First-principles data

Task: estimate the DFT-r2SCAN result for the neutral indium vacancy (V<sub>In</sub>) (next to 2 As and 2 P) in Ga<sub>3</sub>In<sub>3</sub>P<sub>4</sub>As<sub>2</sub> [Pmm2] (pure-element reservoirs, 24-atom supercell).
Answer: energy of formation 2.93 eV

Task: estimate the PET-OMat-S (machine-learned potential) result for the neutral germanium vacancy (V<sub>Ge</sub>) (site 1 of 2) in Sn<sub>5</sub>Ge<sub>2</sub>Si<sub>3</sub> [Imm2] (pure-element reservoirs, 30-atom supercell).
Answer: energy of formation 0.31 eV

Task: estimate the DFT-HSE06 result for the neutral oxygen vacancy (V<sub>O</sub>) (2-fold site) in WK<sub>2</sub>O<sub>3</sub>S [C2/m] (pure-element reservoirs, 28-atom supercell).
Answer: energy of formation 4.94 eV

Task: estimate the SCAN+rVV10 result for a neutral Y-on-Lu antisite in La2YLuO6 [P21/c] (40-atom cell, from the pure elements) (remark: doubtful: it includes the strain energy of another functional's geometry).
Answer: energy of formation -0.05 eV

Q: What does DFT-r2SCAN give for a neutral Sc vacancy (13-fold site) in Sc8Se [P-62m] (27-atom cell, Se-rich)?
A: The energy of formation is 1.79 eV.

Task: estimate the PET-MAD-S 1.6 (machine-learned potential) result for the neutral gallium vacancy (V<sub>Ga</sub>) in Ga<sub>2</sub>CaBaSi<sub>2</sub> [P6<sub>3</sub>/mmc] (pure-element reservoirs, 36-atom supercell).
Answer: energy of formation 1.32 eV

Q: What does DFT-r2SCAN give for the neutral aluminum vacancy (V<sub>Al</sub>) (site 2 of 2) in Al<sub>2</sub>Ga<sub>3</sub>In<sub>3</sub>P<sub>8</sub> [P-4] (pure-element reservoirs, 32-atom supercell)?
A: The energy of formation is 5.38 eV.

Task: estimate the DFT-r2SCAN result for the neutral selenium vacancy (V<sub>Se</sub>) (site 3 of 3) in Pb<sub>4</sub>SSe<sub>3</sub> [P2<sub>1</sub>/m] (pure-element reservoirs, 32-atom supercell).
Answer: energy of formation 2.47 eV

Task: estimate the PET-MAD-S 1.6 (machine-learned potential) result for a neutral selenium interstitial (Se<sub>i</sub>) in AgYSeTe [Cmm2] (pure-element reservoirs, 32-atom supercell).
Answer: energy of formation 0.48 eV

Q: What does DFT-PBEsol give for the neutral scandium vacancy (V<sub>Sc</sub>) (next to 6 N) in SnSc<sub>3</sub>CN [P-3m1] (pure-element reservoirs, 36-atom supercell) (remark: doubtful)?
A: The energy of formation is 4.67 eV.

Q: What does LAK give for a neutral Te-on-Hg antisite (site 2 of 2) in MgHg3Te4 [Pmn21] (32-atom cell, from the pure elements) (remark: doubtful: it includes the strain energy of another functional's geometry)?
A: The energy of formation is 1.55 eV.

Task: estimate the DFT-PBEsol result for the neutral oxygen interstitial (O<sub>i</sub>) in WB<sub>2</sub> [R-3m] (36-site supercell, μ_B at the B-rich limit).
Answer: energy of formation 1.19 eV